Relaxed structures from a DFT study of Nb on Si's site at the Si core of the basal 30° Shockley partial in SiC (P63mc)

They can include metastable forms and reference structures, such as a clean host or a free molecule. Learned potentials proposed many of the starting structures, and made any amorphous part.

The defect in the perfect supercell (C448NbSi447, net moment 1 μB), relaxed in r2SCAN:
896
Lattice="18.6574 -20.1532 -1.5388 18.6574 20.1532 1.5388 0 0 12.3107" pbc="T T T"
Si 17.764 -17.623 0.006
C 17.758 -15.726 0.009
Si 15.986 -15.11 0.003
Si 21.323 -15.115 -0.001
C 15.988 -13.222 0
C 21.323 -13.226 0
Si 14.212 -12.594 0
Si 19.545 -12.597 -0.001
Si 24.877 -12.596 0
C 14.214 -10.699 0
C 19.546 -10.701 0
C 24.876 -10.702 0
Si 10.661 -10.078 0
Si 15.992 -10.077 0
Si 21.322 -10.078 0
Si 26.653 -10.078 0
C 10.663 -8.189 0
C 15.992 -8.189 0
C 21.322 -8.189 0
C 26.652 -8.189 0
Si 7.111 -7.56 0
Si 12.44 -7.558 0
Si 17.769 -7.558 0
Si 23.099 -7.559 0
Si 28.429 -7.558 0
C 7.114 -5.665 0
C 12.441 -5.663 0
C 17.77 -5.663 0
C 23.099 -5.664 0
C 28.428 -5.663 0
Si 5.338 -5.043 0
Si 10.666 -5.04 0
Si 15.994 -5.039 0
Si 21.322 -5.04 0
Si 26.651 -5.04 0
Si 31.98 -5.039 0
C 5.341 -3.154 0
C 10.667 -3.151 0
C 15.994 -3.151 0
C 21.322 -3.151 0
C 26.649 -3.151 0
C 31.977 -3.149 0.001
Si 3.565 -2.526 0
Si 8.892 -2.52 0
Si 14.218 -2.52 0
Si 19.546 -2.52 0
Si 24.873 -2.52 0
Si 30.198 -2.519 0.001
C 35.304 -0.675 0.005
C 3.568 -0.628 0
C 8.893 -0.625 0
C 14.219 -0.625 0
C 19.545 -0.625 0
C 24.871 -0.625 0
C 30.191 -0.625 0.001
Si 5.346 -0.003 0
Si 10.668 -0.001 0
Si 15.994 -0.001 0
Si 21.321 -0.001 0
Si 26.647 -0.001 0
Si 31.963 0 0.001
C 18.658 -18.266 1.541
Si 20.436 -17.635 1.538
C 15.097 -15.736 1.542
C 20.433 -15.74 1.538
Si 18.655 -15.111 1.54
C 13.324 -13.225 1.539
C 18.657 -13.224 1.54
C 23.989 -13.227 1.539
Si 16.88 -12.595 1.539
Si 22.211 -12.596 1.539
C 11.549 -10.701 1.539
C 16.88 -10.7 1.539
C 22.211 -10.702 1.539
Si 13.326 -10.077 1.539
Si 18.658 -10.078 1.539
Si 23.988 -10.078 1.539
C 7.998 -8.19 1.539
C 13.328 -8.188 1.539
C 18.658 -8.189 1.539
C 23.987 -8.189 1.539
C 29.317 -8.189 1.539
Si 9.775 -7.559 1.539
Si 15.105 -7.558 1.539
Si 20.434 -7.558 1.539
Si 25.764 -7.559 1.539
C 9.777 -5.664 1.539
C 15.106 -5.663 1.539
C 20.434 -5.663 1.539
C 25.763 -5.664 1.539
C 31.092 -5.663 1.539
Si 8.002 -5.041 1.539
Si 13.33 -5.04 1.539
Si 18.658 -5.04 1.539
Si 23.986 -5.04 1.539
Si 29.315 -5.04 1.54
C 8.004 -3.152 1.539
C 13.331 -3.151 1.539
C 18.658 -3.151 1.539
C 23.985 -3.151 1.539
C 29.313 -3.151 1.54
Si 6.229 -2.521 1.539
Si 11.555 -2.52 1.539
Si 16.882 -2.52 1.539
Si 22.209 -2.52 1.539
Si 27.536 -2.52 1.539
Si 32.856 -2.519 1.546
C 6.233 -0.626 1.54
C 11.556 -0.625 1.539
C 16.882 -0.625 1.539
C 22.208 -0.625 1.539
C 27.532 -0.625 1.54
Si 8.007 -0.001 1.539
Si 13.331 -0.001 1.539
Si 18.657 -0.001 1.539
Si 23.984 -0.001 1.539
Si 29.307 -0.001 1.541
C 2.671 1.887 1.54
C 8.002 1.888 1.539
C 13.33 1.888 1.539
C 18.658 1.888 1.539
C 23.985 1.888 1.539
C 29.312 1.888 1.54
C 34.637 1.893 1.545
Si 4.449 2.52 1.539
Si 9.778 2.519 1.539
Si 15.106 2.519 1.539
Si 20.433 2.519 1.539
Si 25.761 2.519 1.539
Si 31.089 2.52 1.54
C 4.445 4.414 1.539
C 9.776 4.414 1.539
C 15.105 4.414 1.539
C 20.434 4.414 1.539
C 25.763 4.414 1.539
C 31.092 4.415 1.539
Si 7.998 5.037 1.539
Si 13.328 5.038 1.539
Si 18.657 5.038 1.539
Si 23.986 5.037 1.539
Si 29.316 5.038 1.539
C 7.997 6.926 1.539
C 13.327 6.926 1.539
C 18.657 6.927 1.539
C 23.987 6.926 1.539
C 29.317 6.926 1.539
Si 11.55 7.557 1.539
Si 16.881 7.558 1.539
Si 22.211 7.557 1.539
Si 27.541 7.557 1.539
C 11.55 9.452 1.539
C 16.881 9.453 1.539
C 22.212 9.452 1.539
C 27.542 9.451 1.539
Si 13.326 10.075 1.539
Si 18.657 10.076 1.539
Si 23.989 10.073 1.539
C 13.325 11.964 1.539
C 18.658 11.966 1.539
C 23.991 11.961 1.539
Si 15.101 12.594 1.539
Si 20.433 12.598 1.539
C 15.1 14.488 1.539
C 20.433 14.498 1.539
Si 18.657 15.134 1.539
C 18.66 17.063 1.539
Si 16.828 17.616 1.54
Nb 18.613 20.004 1.531
C 32.822 -0.624 1.561
Si 2.714 0 1.567
Si 34.585 0.006 1.571
C 1.003 -0.692 1.693
Si 17.767 -17.632 3.078
C 17.766 -15.738 3.078
Si 15.989 -15.114 3.078
Si 21.323 -15.117 3.077
C 15.991 -13.226 3.078
C 21.323 -13.228 3.077
Si 14.214 -12.595 3.078
Si 19.546 -12.595 3.078
Si 24.877 -12.597 3.077
C 14.215 -10.701 3.078
C 19.546 -10.701 3.078
C 24.876 -10.702 3.078
Si 10.662 -10.078 3.078
Si 15.992 -10.077 3.078
Si 21.323 -10.078 3.078
Si 26.653 -10.078 3.078
C 10.663 -8.189 3.078
C 15.993 -8.189 3.078
C 21.323 -8.189 3.078
C 26.652 -8.19 3.078
Si 7.111 -7.56 3.078
Si 12.44 -7.558 3.078
Si 17.77 -7.558 3.078
Si 23.099 -7.558 3.078
Si 28.428 -7.559 3.078
C 7.113 -5.665 3.078
C 12.442 -5.663 3.078
C 17.77 -5.663 3.077
C 23.099 -5.664 3.078
C 28.427 -5.664 3.078
Si 5.338 -5.043 3.078
Si 10.666 -5.04 3.078
Si 15.994 -5.039 3.078
Si 21.322 -5.04 3.078
Si 26.65 -5.04 3.078
Si 31.979 -5.041 3.08
C 5.344 -3.155 3.08
C 10.668 -3.151 3.078
C 15.994 -3.151 3.078
C 21.322 -3.151 3.078
C 26.649 -3.151 3.078
C 31.974 -3.153 3.083
Si 3.571 -2.522 3.082
Si 8.892 -2.52 3.078
Si 14.219 -2.52 3.078
Si 19.545 -2.52 3.077
Si 24.872 -2.52 3.078
Si 30.197 -2.52 3.081
C 3.598 -0.628 3.097
C 8.894 -0.625 3.078
C 14.219 -0.625 3.077
C 19.545 -0.625 3.078
C 24.871 -0.625 3.078
C 30.186 -0.625 3.086
C 35.537 -0.627 3.076
Si 0.012 0 3.107
Si 5.358 -0.001 3.087
Si 10.669 -0.001 3.078
Si 15.994 -0.001 3.078
Si 21.321 -0.001 3.078
Si 26.646 -0.001 3.079
Si 31.955 0.002 3.092
C 5.34 1.888 3.078
C 10.666 1.888 3.078
C 15.994 1.888 3.078
C 21.321 1.888 3.078
C 26.648 1.888 3.078
C 31.973 1.89 3.083
Si 7.114 2.52 3.078
Si 12.442 2.519 3.078
Si 17.77 2.519 3.078
Si 23.097 2.519 3.078
Si 28.425 2.519 3.079
Si 33.751 2.524 3.082
C 7.111 4.414 3.078
C 12.441 4.414 3.078
C 17.77 4.414 3.078
C 23.098 4.414 3.078
C 28.427 4.414 3.078
Si 5.333 5.037 3.078
Si 10.664 5.037 3.078
Si 15.993 5.038 3.078
Si 21.322 5.038 3.078
Si 26.651 5.038 3.078
Si 31.979 5.04 3.079
C 10.662 6.926 3.078
C 15.992 6.927 3.078
C 21.322 6.926 3.078
C 26.652 6.926 3.078
Si 8.885 7.557 3.078
Si 14.216 7.557 3.078
Si 19.546 7.558 3.078
Si 24.876 7.557 3.078
Si 30.205 7.558 3.078
C 8.884 9.451 3.078
C 14.215 9.452 3.078
C 19.546 9.453 3.078
C 24.877 9.451 3.078
Si 10.661 10.075 3.078
Si 15.992 10.076 3.078
Si 21.323 10.076 3.077
Si 26.654 10.075 3.078
C 15.992 11.966 3.078
C 21.324 11.966 3.077
Si 12.436 12.595 3.078
Si 17.769 12.598 3.076
Si 23.104 12.591 3.078
C 17.768 14.498 3.075
C 23.108 14.483 3.078
Si 15.984 15.107 3.082
Si 21.334 15.104 3.08
C 15.977 16.991 3.088
C 21.346 16.983 3.082
Si 19.579 17.609 3.125
C 18.656 -18.264 4.616
Si 20.436 -17.636 4.616
C 15.1 -15.739 4.616
C 20.434 -15.741 4.616
Si 18.657 -15.116 4.616
C 13.325 -13.226 4.617
C 18.657 -13.227 4.616
C 23.989 -13.228 4.616
Si 16.88 -12.595 4.616
Si 22.212 -12.597 4.616
C 11.55 -10.701 4.617
C 16.881 -10.701 4.616
C 22.211 -10.702 4.616
Si 13.327 -10.077 4.617
Si 18.658 -10.077 4.616
Si 23.988 -10.078 4.616
C 7.998 -8.19 4.617
C 13.328 -8.189 4.616
C 18.657 -8.188 4.616
C 23.987 -8.19 4.616
C 29.317 -8.19 4.617
Si 9.775 -7.559 4.617
Si 15.105 -7.558 4.616
Si 20.434 -7.558 4.616
Si 25.763 -7.559 4.617
C 9.777 -5.664 4.617
C 15.106 -5.663 4.616
C 20.434 -5.663 4.616
C 25.763 -5.664 4.617
C 31.091 -5.665 4.618
Si 8.002 -5.041 4.617
Si 13.33 -5.04 4.617
Si 18.658 -5.039 4.616
Si 23.986 -5.04 4.617
Si 29.314 -5.041 4.618
C 8.005 -3.152 4.617
C 13.331 -3.151 4.616
C 18.658 -3.151 4.616
C 23.985 -3.151 4.617
C 29.311 -3.152 4.619
Si 6.231 -2.521 4.618
Si 11.556 -2.52 4.616
Si 16.882 -2.52 4.617
Si 22.209 -2.52 4.616
Si 27.535 -2.52 4.618
Si 32.867 -2.52 4.618
C 0.893 -0.628 4.638
C 6.24 -0.626 4.622
C 11.557 -0.625 4.616
C 16.882 -0.625 4.616
C 22.207 -0.625 4.616
C 27.531 -0.625 4.619
C 32.865 -0.625 4.618
Si 2.676 -0.004 4.619
Si 8.011 -0.001 4.619
Si 13.332 -0.001 4.616
Si 18.657 -0.001 4.616
Si 23.983 -0.001 4.617
Si 29.305 0 4.621
Si 34.644 -0.001 4.619
C 2.669 1.885 4.616
C 8.003 1.888 4.617
C 13.331 1.888 4.616
C 18.657 1.888 4.617
C 23.984 1.888 4.617
C 29.311 1.889 4.619
C 34.645 1.888 4.617
Si 4.447 2.517 4.616
Si 9.779 2.519 4.617
Si 15.106 2.519 4.616
Si 20.433 2.519 4.617
Si 25.76 2.519 4.617
Si 31.087 2.522 4.619
C 4.443 4.412 4.616
C 9.776 4.414 4.617
C 15.105 4.414 4.616
C 20.434 4.414 4.616
C 25.762 4.414 4.617
C 31.09 4.416 4.618
Si 7.999 5.037 4.617
Si 13.329 5.038 4.616
Si 18.657 5.038 4.616
Si 23.986 5.037 4.617
Si 29.314 5.039 4.617
C 7.997 6.926 4.617
C 13.327 6.926 4.616
C 18.657 6.926 4.616
C 23.987 6.926 4.617
C 29.317 6.927 4.617
Si 11.55 7.557 4.616
Si 16.881 7.557 4.617
Si 22.21 7.557 4.616
Si 27.54 7.557 4.617
C 11.549 9.451 4.617
C 16.88 9.452 4.617
C 22.211 9.452 4.616
C 27.542 9.452 4.617
Si 13.326 10.075 4.617
Si 18.657 10.076 4.616
Si 23.989 10.074 4.617
C 13.325 11.963 4.617
C 18.657 11.965 4.616
C 23.99 11.962 4.617
Si 15.101 12.592 4.618
Si 20.436 12.593 4.617
C 15.099 14.486 4.62
C 20.436 14.487 4.617
Si 18.655 15.104 4.623
C 18.652 16.985 4.63
Si 16.879 17.629 4.617
Si 17.767 -17.632 6.153
C 17.766 -15.738 6.153
Si 15.989 -15.114 6.154
Si 21.323 -15.117 6.155
C 15.991 -13.226 6.155
C 21.323 -13.228 6.155
Si 14.214 -12.595 6.155
Si 19.546 -12.595 6.154
Si 24.877 -12.597 6.155
C 14.215 -10.701 6.155
C 19.546 -10.7 6.155
C 24.876 -10.702 6.155
Si 10.662 -10.078 6.155
Si 15.992 -10.077 6.155
Si 21.323 -10.078 6.155
Si 26.653 -10.078 6.155
C 10.663 -8.189 6.155
C 15.993 -8.189 6.155
C 21.323 -8.189 6.155
C 26.652 -8.19 6.155
Si 7.11 -7.559 6.155
Si 12.44 -7.558 6.155
Si 17.77 -7.558 6.155
Si 23.099 -7.558 6.155
Si 28.428 -7.559 6.155
C 7.112 -5.664 6.155
C 12.442 -5.664 6.155
C 17.77 -5.663 6.155
C 23.099 -5.664 6.155
C 28.426 -5.665 6.156
Si 5.335 -5.04 6.155
Si 10.666 -5.04 6.155
Si 15.994 -5.039 6.155
Si 21.322 -5.04 6.155
Si 26.65 -5.04 6.156
Si 31.98 -5.041 6.156
C 5.338 -3.151 6.155
C 10.669 -3.152 6.155
C 15.994 -3.151 6.155
C 21.322 -3.151 6.155
C 26.648 -3.152 6.156
C 31.978 -3.152 6.156
Si 3.561 -2.52 6.155
Si 8.894 -2.52 6.155
Si 14.219 -2.52 6.155
Si 19.545 -2.52 6.155
Si 24.872 -2.52 6.155
Si 30.201 -2.52 6.156
C 3.566 -0.626 6.155
C 8.9 -0.626 6.155
C 14.219 -0.625 6.155
C 19.545 -0.625 6.155
C 24.869 -0.625 6.155
C 30.199 -0.625 6.156
C 35.536 -0.625 6.156
Si 0 0.001 6.155
Si 5.344 -0.002 6.155
Si 10.672 -0.001 6.155
Si 15.994 -0.001 6.155
Si 21.32 -0.001 6.155
Si 26.643 -0.001 6.156
Si 31.977 0 6.156
C 5.337 1.887 6.155
C 10.668 1.888 6.155
C 15.994 1.888 6.155
C 21.321 1.888 6.155
C 26.647 1.888 6.155
C 31.978 1.889 6.156
Si 7.113 2.518 6.155
Si 12.443 2.519 6.155
Si 17.77 2.519 6.155
Si 23.097 2.519 6.155
Si 28.423 2.521 6.156
Si 33.756 2.52 6.155
C 7.11 4.413 6.155
C 12.441 4.414 6.155
C 17.77 4.414 6.155
C 23.098 4.414 6.155
C 28.425 4.415 6.155
Si 5.332 5.036 6.155
Si 10.664 5.038 6.155
Si 15.993 5.037 6.155
Si 21.322 5.038 6.155
Si 26.65 5.038 6.155
Si 31.98 5.039 6.155
C 10.662 6.926 6.155
C 15.992 6.926 6.155
C 21.322 6.926 6.155
C 26.651 6.926 6.155
Si 8.885 7.557 6.155
Si 14.215 7.557 6.155
Si 19.546 7.557 6.155
Si 24.875 7.557 6.155
Si 30.206 7.558 6.155
C 8.884 9.451 6.155
C 14.215 9.451 6.155
C 19.546 9.452 6.155
C 24.877 9.451 6.156
Si 10.661 10.075 6.155
Si 15.991 10.074 6.156
Si 21.323 10.075 6.155
Si 26.654 10.075 6.155
C 15.991 11.961 6.156
C 21.324 11.963 6.156
Si 12.436 12.594 6.156
Si 17.767 12.591 6.157
Si 23.102 12.594 6.155
C 17.765 14.483 6.158
C 23.103 14.489 6.155
Si 15.989 15.111 6.157
Si 21.325 15.113 6.155
C 15.988 17.001 6.156
C 21.327 17.002 6.155
Si 19.547 17.631 6.162
C 18.658 -18.266 7.69
Si 20.436 -17.635 7.694
C 15.097 -15.736 7.691
C 20.433 -15.739 7.694
Si 18.655 -15.11 7.691
C 13.324 -13.225 7.694
C 18.658 -13.223 7.692
C 23.989 -13.227 7.693
Si 16.88 -12.594 7.694
Si 22.211 -12.596 7.693
C 11.549 -10.701 7.694
C 16.88 -10.7 7.694
C 22.211 -10.702 7.694
Si 13.326 -10.077 7.694
Si 18.657 -10.078 7.694
Si 23.988 -10.078 7.694
C 7.998 -8.19 7.694
C 13.328 -8.189 7.694
C 18.658 -8.189 7.694
C 23.987 -8.189 7.694
C 29.317 -8.19 7.694
Si 9.775 -7.559 7.694
Si 15.105 -7.558 7.694
Si 20.434 -7.558 7.694
Si 25.763 -7.559 7.694
C 9.778 -5.664 7.694
C 15.106 -5.663 7.694
C 20.434 -5.663 7.694
C 25.763 -5.664 7.694
C 31.091 -5.665 7.694
Si 8.002 -5.041 7.694
Si 13.33 -5.04 7.694
Si 18.658 -5.04 7.694
Si 23.986 -5.04 7.694
Si 29.314 -5.041 7.694
C 8.005 -3.152 7.693
C 13.331 -3.151 7.694
C 18.658 -3.151 7.694
C 23.985 -3.151 7.694
C 29.311 -3.152 7.693
Si 6.231 -2.521 7.692
Si 11.556 -2.52 7.694
Si 16.882 -2.52 7.694
Si 22.209 -2.52 7.694
Si 27.535 -2.52 7.693
Si 32.867 -2.52 7.694
C 0.894 -0.627 7.672
C 6.241 -0.626 7.687
C 11.557 -0.625 7.695
C 16.882 -0.625 7.694
C 22.207 -0.625 7.694
C 27.531 -0.625 7.692
C 32.866 -0.625 7.694
Si 2.677 -0.004 7.69
Si 8.011 -0.001 7.691
Si 13.332 -0.001 7.694
Si 18.657 -0.001 7.694
Si 23.983 -0.001 7.694
Si 29.305 0 7.691
Si 34.645 0 7.693
C 2.669 1.886 7.694
C 8.004 1.888 7.693
C 13.33 1.888 7.694
C 18.657 1.888 7.694
C 23.984 1.888 7.694
C 29.311 1.889 7.693
C 34.646 1.889 7.694
Si 4.447 2.518 7.694
Si 9.779 2.519 7.694
Si 15.106 2.519 7.694
Si 20.434 2.519 7.694
Si 25.76 2.519 7.694
Si 31.087 2.522 7.692
C 4.444 4.413 7.694
C 9.776 4.414 7.694
C 15.105 4.414 7.694
C 20.434 4.414 7.694
C 25.762 4.414 7.694
C 31.09 4.416 7.693
Si 7.999 5.037 7.694
Si 13.328 5.037 7.694
Si 18.658 5.037 7.694
Si 23.986 5.037 7.694
Si 29.314 5.039 7.694
C 7.997 6.926 7.694
C 13.327 6.926 7.694
C 18.657 6.926 7.694
C 23.987 6.926 7.694
C 29.317 6.927 7.694
Si 11.55 7.557 7.694
Si 16.881 7.556 7.694
Si 22.211 7.557 7.694
Si 27.54 7.557 7.694
C 11.549 9.451 7.694
C 16.881 9.451 7.694
C 22.211 9.451 7.694
C 27.542 9.452 7.694
Si 13.326 10.074 7.694
Si 18.658 10.074 7.694
Si 23.988 10.075 7.694
C 13.325 11.963 7.694
C 18.658 11.961 7.694
C 23.99 11.964 7.694
Si 15.101 12.593 7.694
Si 20.435 12.594 7.694
C 15.1 14.488 7.695
C 20.435 14.489 7.694
Si 18.656 15.109 7.694
C 18.656 16.997 7.695
Si 16.879 17.632 7.695
Si 17.763 -17.62 9.224
C 17.758 -15.724 9.221
Si 15.986 -15.109 9.229
Si 21.324 -15.115 9.232
C 15.988 -13.222 9.232
C 21.323 -13.226 9.232
Si 14.212 -12.593 9.233
Si 19.545 -12.596 9.233
Si 24.877 -12.596 9.233
C 14.214 -10.699 9.233
C 19.546 -10.701 9.233
C 24.876 -10.702 9.233
Si 10.662 -10.078 9.233
Si 15.992 -10.077 9.233
Si 21.322 -10.078 9.233
Si 26.653 -10.078 9.233
C 10.663 -8.189 9.233
C 15.993 -8.189 9.233
C 21.322 -8.189 9.233
C 26.652 -8.19 9.233
Si 7.111 -7.56 9.233
Si 12.44 -7.558 9.233
Si 17.77 -7.558 9.233
Si 23.099 -7.559 9.233
Si 28.428 -7.559 9.233
C 7.113 -5.666 9.232
C 12.442 -5.663 9.233
C 17.77 -5.663 9.233
C 23.099 -5.664 9.233
C 28.427 -5.664 9.233
Si 5.338 -5.043 9.232
Si 10.666 -5.04 9.233
Si 15.994 -5.04 9.233
Si 21.322 -5.04 9.233
Si 26.65 -5.04 9.233
Si 31.979 -5.041 9.232
C 5.344 -3.155 9.231
C 10.668 -3.151 9.233
C 15.994 -3.151 9.233
C 21.322 -3.151 9.233
C 26.649 -3.151 9.233
C 31.974 -3.153 9.229
Si 3.571 -2.522 9.228
Si 8.892 -2.52 9.232
Si 14.219 -2.52 9.233
Si 19.545 -2.52 9.233
Si 24.872 -2.52 9.233
Si 30.197 -2.52 9.23
C 3.6 -0.628 9.211
C 8.894 -0.625 9.232
C 14.219 -0.625 9.233
C 19.545 -0.625 9.233
C 24.871 -0.625 9.233
C 30.186 -0.625 9.226
C 35.538 -0.627 9.238
Si 0.012 0 9.202
Si 5.359 -0.001 9.223
Si 10.669 -0.001 9.233
Si 15.994 -0.001 9.233
Si 21.32 -0.001 9.233
Si 26.646 -0.001 9.232
Si 31.956 0.002 9.22
C 5.34 1.888 9.232
C 10.666 1.888 9.233
C 15.994 1.888 9.233
C 21.321 1.888 9.233
C 26.648 1.888 9.233
C 31.973 1.89 9.229
Si 7.115 2.52 9.232
Si 12.442 2.519 9.233
Si 17.77 2.519 9.233
Si 23.097 2.519 9.233
Si 28.425 2.52 9.233
Si 33.751 2.524 9.229
C 7.111 4.414 9.232
C 12.441 4.414 9.233
C 17.77 4.414 9.233
C 23.098 4.414 9.233
C 28.427 4.414 9.233
Si 5.333 5.037 9.232
Si 10.664 5.037 9.233
Si 15.993 5.037 9.233
Si 21.322 5.037 9.233
Si 26.651 5.038 9.233
Si 31.979 5.04 9.232
C 10.662 6.926 9.233
C 15.992 6.926 9.233
C 21.322 6.926 9.233
C 26.652 6.926 9.233
Si 8.885 7.557 9.233
Si 14.215 7.557 9.233
Si 19.546 7.557 9.233
Si 24.876 7.557 9.233
Si 30.205 7.558 9.233
C 8.884 9.451 9.233
C 14.215 9.451 9.233
C 19.546 9.452 9.234
C 24.877 9.451 9.233
Si 10.661 10.075 9.233
Si 15.991 10.074 9.233
Si 21.323 10.075 9.233
Si 26.654 10.075 9.233
C 15.991 11.961 9.233
C 21.324 11.963 9.233
Si 12.436 12.594 9.233
Si 17.767 12.591 9.232
Si 23.102 12.594 9.233
C 17.765 14.483 9.231
C 23.103 14.489 9.233
Si 15.989 15.111 9.232
Si 21.326 15.113 9.233
C 15.988 17.001 9.233
C 21.327 17.003 9.233
Si 19.548 17.631 9.227
C 1.01 -0.689 10.613
Si 2.72 0.001 10.742
Si 34.587 0.005 10.744
C 18.639 -18.181 10.768
Si 20.432 -17.634 10.772
C 15.1 -15.736 10.772
C 20.438 -15.735 10.771
Si 18.652 -15.121 10.771
C 13.324 -13.226 10.772
C 18.656 -13.228 10.771
C 23.989 -13.227 10.772
Si 16.879 -12.595 10.772
Si 22.211 -12.596 10.771
C 11.549 -10.701 10.772
C 16.88 -10.7 10.772
C 22.211 -10.702 10.772
Si 13.326 -10.076 10.772
Si 18.657 -10.078 10.772
Si 23.988 -10.078 10.772
C 7.998 -8.19 10.772
C 13.328 -8.188 10.772
C 18.657 -8.189 10.772
C 23.987 -8.19 10.772
C 29.317 -8.189 10.772
Si 9.775 -7.559 10.772
Si 15.105 -7.558 10.772
Si 20.434 -7.558 10.772
Si 25.764 -7.559 10.772
C 9.777 -5.664 10.772
C 15.106 -5.663 10.772
C 20.434 -5.663 10.772
C 25.763 -5.664 10.772
C 31.092 -5.663 10.772
Si 8.002 -5.041 10.771
Si 13.33 -5.04 10.772
Si 18.658 -5.04 10.772
Si 23.986 -5.04 10.772
Si 29.315 -5.04 10.772
C 8.004 -3.152 10.771
C 13.331 -3.151 10.772
C 18.658 -3.151 10.772
C 23.985 -3.151 10.772
C 29.313 -3.151 10.771
Si 6.229 -2.521 10.771
Si 11.555 -2.52 10.772
Si 16.882 -2.52 10.772
Si 22.209 -2.52 10.772
Si 27.536 -2.52 10.772
Si 32.857 -2.519 10.766
C 6.233 -0.626 10.77
C 11.556 -0.625 10.772
C 16.882 -0.625 10.772
C 22.208 -0.625 10.772
C 27.533 -0.625 10.771
C 32.824 -0.624 10.752
Si 8.007 -0.001 10.772
Si 13.331 -0.001 10.772
Si 18.657 -0.001 10.772
Si 23.984 -0.001 10.772
Si 29.307 -0.001 10.77
C 2.673 1.889 10.77
C 8.002 1.888 10.771
C 13.33 1.888 10.772
C 18.657 1.888 10.772
C 23.985 1.888 10.772
C 29.312 1.888 10.771
C 34.637 1.892 10.766
Si 4.45 2.521 10.771
Si 9.778 2.519 10.772
Si 15.106 2.519 10.772
Si 20.434 2.519 10.772
Si 25.761 2.519 10.772
Si 31.089 2.52 10.771
C 4.446 4.415 10.771
C 9.776 4.414 10.772
C 15.105 4.414 10.772
C 20.434 4.414 10.772
C 25.763 4.414 10.772
C 31.092 4.415 10.772
Si 7.999 5.037 10.772
Si 13.328 5.037 10.772
Si 18.657 5.038 10.772
Si 23.986 5.037 10.772
Si 29.316 5.038 10.772
C 7.997 6.926 10.772
C 13.327 6.926 10.772
C 18.657 6.926 10.772
C 23.987 6.926 10.772
C 29.317 6.926 10.772
Si 11.55 7.557 10.772
Si 16.881 7.557 10.772
Si 22.211 7.557 10.772
Si 27.541 7.557 10.772
C 11.549 9.451 10.772
C 16.88 9.452 10.772
C 22.211 9.452 10.772
C 27.542 9.451 10.772
Si 13.326 10.075 10.772
Si 18.657 10.076 10.773
Si 23.989 10.074 10.771
C 13.325 11.963 10.772
C 18.657 11.966 10.773
C 23.99 11.962 10.771
Si 15.101 12.592 10.771
Si 20.436 12.593 10.771
C 15.099 14.486 10.769
C 20.436 14.487 10.771
Si 18.656 15.105 10.766
C 18.653 16.986 10.759
Si 16.879 17.629 10.773
C 5.337 1.887 12.31
C 10.666 1.888 12.311
C 15.994 1.888 12.311
C 21.321 1.888 12.311
C 26.649 1.888 12.311
C 31.976 1.888 12.311
Si 7.114 2.519 12.31
Si 12.442 2.519 12.311
Si 17.77 2.519 12.311
Si 23.098 2.519 12.311
Si 28.425 2.519 12.311
Si 33.754 2.522 12.311
C 7.111 4.414 12.31
C 12.441 4.414 12.311
C 17.769 4.414 12.311
C 23.098 4.414 12.311
C 28.427 4.414 12.311
Si 5.333 5.038 12.31
Si 10.664 5.037 12.311
Si 15.993 5.038 12.311
Si 21.322 5.038 12.311
Si 26.651 5.037 12.311
Si 31.981 5.039 12.311
C 10.662 6.926 12.311
C 15.992 6.927 12.311
C 21.322 6.926 12.311
C 26.652 6.926 12.311
Si 8.885 7.557 12.311
Si 14.216 7.557 12.311
Si 19.546 7.558 12.311
Si 24.876 7.556 12.31
Si 30.205 7.558 12.311
C 8.884 9.452 12.311
C 14.215 9.452 12.311
C 19.546 9.453 12.311
C 24.877 9.451 12.31
Si 10.661 10.075 12.311
Si 15.992 10.076 12.311
Si 21.323 10.076 12.311
Si 26.654 10.075 12.311
C 15.992 11.966 12.311
C 21.324 11.966 12.312
Si 12.436 12.595 12.311
Si 17.769 12.598 12.313
Si 23.104 12.591 12.311
C 17.768 14.498 12.313
C 23.108 14.483 12.31
Si 15.985 15.107 12.307
Si 21.334 15.104 12.308
C 15.978 16.991 12.302
C 21.346 16.984 12.306
Si 19.579 17.61 12.265
